First-principles data

compound; symmetry; functional; result
γ-Y2Si2O7; No. 14; DFT (r2SCAN); second-order elastic constant C46 -31.8 GPa
Y3Rh7Pd2; R-3m; DFT (r2SCAN); "real relative permittivity (n² − k²) at 633 nm -10; imaginary part of the dielectric function at 633 nm 26"
RhScCa3O6; No. 167; hybrid DFT (HSE06); "computed lowest direct bandgap 4.28 eV; computed fundamental gap including spin–orbit effects 4.25 eV"
In3Au4Sb; No. 25; DFT (r2SCAN); "Au 5d PDOS at EF (states/eV/Au atom) 0.080; In 5s PDOS at EF (states/eV/In atom) 0.12; In 5p PDOS at EF (states/eV/In atom) 0.30; Sb 5s PDOS at EF (states/eV/Sb atom) 0.055; Sb 5p PDOS at EF (states/eV/Sb atom) 0.56"
MnCaF5; No. 14; hybrid DFT (HSE06); computed energy gap 3.96 eV
C18H24N6NiS4; No. 5; r²SCAN+rVV10; "shortest N–H bond length 1.01 Å; shortest H–C bond length 1.08 Å; shortest N–C bond length 1.31 Å; nearest-neighbour C–C distance 1.37 Å; shortest C–S bond length 1.71 Å; shortest N–Ni bond length 1.89 Å"
ZnAgF5; No. 2; hybrid DFT (HSE06); "computed lowest direct bandgap 1.65 eV; computed fundamental gap including spin–orbit effects 1.43 eV"
V6O11F; No. 6; r²SCAN+U; volume magnetization μ0M 0.45 T